CH3CH(C)NCHCNC(CH)CH2 on Ni(111) was studied in r2SCAN+rVV10//rev-vdW-DF2 (remark: the same calculation in rev-vdW-DF2 missed its lab check), where its ΔEf (vs. CH4(g), NH3(g), H2(g)) equals 11.14 eV.

Within r2SCAN+rVV10//rev-vdW-DF2, CCHCHCHCCHO on Mo(111) (remark: the same calculation in rev-vdW-DF2 missed its lab check) is found to have a ΔEf (vs. CH4(g), H2O(g), H2(g)) of 5.20 eV.

Within RPBE//rev-vdW-DF2, CH2C(CH2)CO on Ru(0001) (remark: the same calculation in rev-vdW-DF2 missed its lab check) is found to have a ΔEf (vs. CH4(g), H2O(g), H2(g)) of 5.21 eV.

Within RPBE//rev-vdW-DF2, OSiO/IrSi(011), Si-terminated, axes b < a < c (remark: the same calculation in rev-vdW-DF2 missed its lab check) is found to have a ΔEf (vs. H2O(g), SiH4(g), H2(g)) of -2.04 eV.